Computed values

| Crystal | Symmetry | Method | Remark | Result |
|---|---|---|---|---|
| Sc2Ge | Pnma | DFT (r2SCAN) | - | E_form -0.7 eV/atom |
| Pm-3m LaPd3(111) on I4/mmm Ba2HfS4(001) | - | r2SCAN+rVV10 | this method failed a lab check: work of separation | work per unit area to separate the interface into two free surfaces 1.08 J/m2 |
| orthorhombic Ag₅SbS₄(110)/rhombohedral Bi₂Te₂Se(0001) heterojunction | - | r2SCAN+rVV10 with HSE06 band edges | - | barrier height for holes going from Ag₅SbS₄ to Bi₂Te₂Se -0.562 eV; barrier height for electrons going from Bi₂Te₂Se to Ag₅SbS₄ 0.621 eV |
| interface between Ni₃Hf and a-HfO₂ | - | DFT (r2SCAN) | a learned potential made the glass | metal work function after separation from the dielectric 3.96 eV; unrelaxed W_sep 2.76 J/m2 |
| tetragonal Sr₂Nb₅O₉(001)/hexagonal ruthenium(10-10) interface | - | r2SCAN+rVV10 | - | work per unit area to separate the interface into two free surfaces 2.79 J/m2; closest atomic contact across the interface 2.20 Å; work function of Sr₂Nb₅O₉ minus that of Ru -1.87 eV |
| cubic strontium titanate (100)/orthorhombic antimony selenide (100) interface | - | r2SCAN+rVV10 | - | work per unit area to separate the interface into two free surfaces 0.394 J/m2; closest atomic contact across the interface 2.68 Å; interface dipole potential step ΔV 0.269 eV |
| trigonal zirconium diselenide (0001)/cubic magnesium ditelluride (110) heterojunction | - | r2SCAN+rVV10 with HSE06 band edges | - | barrier height for holes going from ZrSe₂ to MgTe₂ -0.337 eV; barrier height for electrons going from MgTe₂ to ZrSe₂ -1.23 eV |
| tetragonal niobium phosphide (101)/hexagonal dihafnium sulfide (10-10) interface | - | r2SCAN+rVV10 | - | work per unit area to separate the interface into two free surfaces 3.46 J/m2; closest atomic contact across the interface 2.41 Å; work function of NbP minus that of Hf₂S 0.224 eV |
| hexagonal magnesium(0001)/L12 trinickel silicide (111) interface, lattice match 2 | - | r2SCAN+rVV10 | - | work per unit area to separate the interface into two free surfaces 2.67 J/m2; closest atomic contact across the interface 2.44 Å; work function of Mg minus that of Ni₃Si -1.29 eV |
| trigonal HgNi₂Se₃ | #164 | DFT (r2SCAN) | - | atomic volume 19 Å^3/atom |
| P63/mmc NbSe2(0001) on Fm-3m LiI(100) | - | r2SCAN+rVV10 with HSE06 band edges | this method failed a lab check: a barrier's change between two metals on one substrate | ΦBn 4.29 eV; ΦBp 0.669 eV |
| cadmium(0001) deposited on yttrium orthovanadate (110) | - | r2SCAN+rVV10 | this method failed a lab check: a work of adhesion's change between two substrates | reversible work per unit area to separate the interface into two free surfaces 0.440 J/m2; adhesion work (no more than twice the surface energy of the metal) 0.443 J/m2; Young's contact angle 92.1 ° |